Computed values

## hydroxylated wurtzite ZnO(0001) with 5.6 bridging OH/nm², reaction OH* + EtOH → OEt* + H2O (surface group's replacement), 1.08 nm² surface cell
rev-vdW-DF2//r²SCAN+rVV10 results
remark: not checked against measurements; the polar slab has an unscreened field; the product isn't quite the equation's
energy change on going from the separated reactants to the separated products: -0.11 eV
reaction energy to the adsorbed product state, referenced to the separated reactants, before desorption: -1.10 eV
energy needed to release the adsorbed product into the gas phase: 0.99 eV